Calculated properties

Calculations on a (001)-oriented Ti4CSb2 surface (I4/mmm) (21.0 Å thick film) with r2SCAN+SOC yield an E_vac − E_F of 3.69 eV.